According to transition-state theory on RPBE//r2SCAN+rVV10, the etch step (*O)2SiF2 + H(g) → (*O)SiHF2 + *O• (H• breaking the Si-O back bond, from the Si side; once the site has reacted with 1 HF) on OH-covered SiO2 (101) surface (α-cristobalite model) with 4.9 (Si-O)3Si-OH groups per nm² (1.63 nm² cell) (remark: r2SCAN+rVV10 missed its lab check on barriers; semilocal DFT tends to lower or remove radicals' barriers) has a common logarithm of the reaction frequency per free site in s⁻¹ at 25 °C, gas supplied at 1 Torr of -29.3, a common logarithm of the reaction frequency per free site in s⁻¹ at 250 °C, gas supplied at 1 Torr of -14.5 and a common logarithm of the reaction frequency per free site in s⁻¹ at 600 °C, gas supplied at 1 Torr of -6.6.
At the transition-state theory on r2SCAN+rVV10 level, the reaction SiH4(g) → SiH3* + H* (dissociative adsorption) at the two atoms of one dimer (bare Si and bare Si) on clean Si(001)-2×1, strained by −3.0% in its plane (2.22 nm² cell) (remark: this method missed its lab check on barriers) shows a log10 of the number of barrier crossings per second per free site from the gas at 1 Torr, 400 °C of 3.4, a log10 of the number of barrier crossings per second per free site from the gas at 1 Torr, 600 °C of 3.3, a log10 of the number of barrier crossings per second per free site from the gas at 1 Torr, 800 °C of 3.3, a log10 of the number of barrier crossings per second per free site from the gas at 1 Torr, 1000 °C of 3.4, a log10 of the surface reaction rate constant in s⁻¹, starting from the adsorbed state, at 400 °C of 9.9 and a log10 of the surface reaction rate constant in s⁻¹, starting from the adsorbed state, at 600 °C of 10.3.
At the transition-state theory on ωB97M-V//r2SCAN+rVV10 with a CCSD(T) cluster correction level, the reaction N-H* + ZnEt2 → N-ZnEt* + C2H6 (first ligand exchange) on β-Si3N4(0001) substrate with reactive-site densities of 6.0 NH2/nm² and 6.0 NH/nm² (1.50 nm² cell) (remark: r2SCAN+rVV10 missed its lab check on barriers) shows a log10 of the number of barrier crossings per second per free site from the gas at 1 Torr, 100 °C of -6.9, a log10 of the number of barrier crossings per second per free site from the gas at 1 Torr, 200 °C of -5.4, a log10 of the number of barrier crossings per second per free site from the gas at 1 Torr, 300 °C of -4.3, a log10 of the number of barrier crossings per second per free site from the gas at 1 Torr, 400 °C of -3.6, a log10 of the surface reaction rate constant in s⁻¹, starting from the adsorbed state, at 100 °C of -4.8 and a log10 of the surface reaction rate constant in s⁻¹, starting from the adsorbed state, at 200 °C of -1.1.
At the transition-state theory on HSE06-D3(BJ)//r2SCAN+rVV10 with a ωB97M-V cluster correction level, the reaction SiCl4(g) → SiCl3* + Cl* (dissociative adsorption) at two bonded surface atoms (bare Ge and bare Ge) on H-terminated Ge(110) except at the reaction site (1.36 nm² cell) (remark: r2SCAN+rVV10 missed its lab check on barriers) shows a log10 of the number of barrier crossings per second per free site from the gas at 1 Torr, 300 °C of -1.0, a log10 of the number of barrier crossings per second per free site from the gas at 1 Torr, 400 °C of -0.6, a log10 of the number of barrier crossings per second per free site from the gas at 1 Torr, 500 °C of -0.3, a log10 of the surface reaction rate constant in s⁻¹, starting from the adsorbed state, at 300 °C of 6.0, a log10 of the surface reaction rate constant in s⁻¹, starting from the adsorbed state, at 400 °C of 6.8 and a log10 of the surface reaction rate constant in s⁻¹, starting from the adsorbed state, at 500 °C of 7.5.
At the transition-state theory on ωB97M-V//r2SCAN+rVV10 level, the ligand transfer F* + HI → I* + HF, which hands I to a top Hf atom (originally bonded to 5 F and 3 O) on fluorinated monoclinic HfO2(-111), with 18.3 F per nm² (1.31 nm² cell) (remark: r2SCAN+rVV10 missed its lab check on barriers; a lower path may exist; the starting site has a lower form; the surface is metastable, as it has a lower form) shows a common logarithm of the reaction frequency per free site in s⁻¹ at 150 °C, gas supplied at 1 Torr of -5.7, a common logarithm of the reaction frequency per free site in s⁻¹ at 250 °C, gas supplied at 1 Torr of -4.1, a common logarithm of the reaction frequency per free site in s⁻¹ at 350 °C, gas supplied at 1 Torr of -3.0, a log10 of the surface reaction rate constant in s⁻¹ at 150 °C, from the adsorbed state of -0.2, a log10 of the surface reaction rate constant in s⁻¹ at 250 °C, from the adsorbed state of 2.2 and a log10 of the surface reaction rate constant in s⁻¹ at 350 °C, from the adsorbed state of 3.8.
According to transition-state theory on rev-vdW-DF2//r2SCAN+rVV10, the reaction SiHCl3(g) → SiHCl2* + Cl* (dissociative adsorption; SiHCl2 goes to the Ge atom and Cl to the Si atom) at the two atoms of one dimer (bare Si and bare Ge) on otherwise H-terminated Si(001)-(2×1) (2.36 nm² cell) (remark: r2SCAN+rVV10 missed its lab check on barriers) has a log10 of the number of barrier crossings per second per free site from the gas at 1 Torr, 400 °C of 1.3, a log10 of the number of barrier crossings per second per free site from the gas at 1 Torr, 600 °C of 1.3, a log10 of the number of barrier crossings per second per free site from the gas at 1 Torr, 800 °C of 1.4, a log10 of the number of barrier crossings per second per free site from the gas at 1 Torr, 1000 °C of 1.4, a log10 of the surface reaction rate constant in s⁻¹, starting from the adsorbed state, at 400 °C of 9.7 and a log10 of the surface reaction rate constant in s⁻¹, starting from the adsorbed state, at 600 °C of 10.1.